crystal & space group & system & method & computed band gap [eV] & experiment \\
\hline
tetragonal Nb$_2$Pd$_3$Ag & P4mm & on the lattice of Hf2Pd3Ag & rMS-RPBEl & 0.00 & - \\
triclinic C$_6$H$_{16}$Al$_2$Cl$_4$N$_2$ & P$\bar{1}$ & -1% uniaxial strain along [010] & HSE06+D3 & 6.99 & - \\
BaYSe2H & P4/mmm & - & DFT-HSE06 & 2.37 & - \\
cubic perovskite KTO & - & +1% biaxial strain in the (110) plane & DD-PBE0 & 3.56 & unstrained KTaO3 (perovskite, Pm-3m): band gap 3.5 eV \\
Sc4Si5Ge3 & Cm & - & optB88-vdW & 0.00 & - \\
trigonal KMgBiCl$_6$ & P312 & at 3 GPa & DFT-HSE06 & 4.94 & - \\
monoclinic NbOBrI$_2$ & C2/m & at 1 GPa & HSE06+D3 & 1.47 & - \\
trigonal Mg$_2$Cu & P$\bar{3}$m1 & on the lattice of Al2Cu & WC & 0.00 & unstrained Mg2Cu (Fddd): band gap 0 eV (metallic, no gap) \\
orthorhombic CH$_4$N$_2$O & Pnma & - & DD-RSH-CAM & 9.44 & - \\
tetragonal CuSn$_5$Sb$_4$ & I4/mmm & - & DFT-PBEsol & 0.00 & - \\
tetragonal YGaCu$_2$O$_2$Se$_2$ & P4mm & - & DFT-r2SCAN & 0.00 & - \\
tetragonal RuCu$_3$Al$_5$ & I$\bar{4}$m2 & -1.2% uniaxial strain along [100] & DFT-PBEsol & 0.00 & - \\